1. trigonal intermetallic Mg3Y3Pt2Al (P31m, #157), La incorporated on the Y sublattice (La_Y), 1-in-9 replacement: MS-B86bl density of states within about 0.4 eV of the Fermi energy 0.661 states/eV per atom
2. intermetallic Mg2AuAg, film, in (110) orientation,, ~9 Å thick: TM density of states within about 0.2 eV of the Fermi energy 0.354 states/eV per atom